Calculated properties

formula	space group	case	theory	remark	result
ordered Hg0.5Zn0.5Al3	P4/mmm	ε_biax = +1.2% in the (110) plane	r²SCAN	-	DOS near E_F (about ±0.2 eV) 0.337 states/eV per atom; average in-plane normal stress (+ tensile, − compressive) 1.592 GPa
ordered KCl0.5Br0.5	R-3m	ε_biax = -0.5% in the (0001) plane	GGA-PBEsol	without LO-TO splitting	maximum zone-center phonon frequency (no LO-TO splitting) 150 cm⁻¹
CFeMg2Ti3	Fd-3m	-	GGA-PBE	-	theoretical E_g sampled on the k-grid (possibly larger than the full-zone gap, set to 0 when less than 0.1 eV) 0.00 eV
HfLaNaO6Pb	F-43m	-	r²SCAN	-	mean atomic volume 14.1 Å3/atom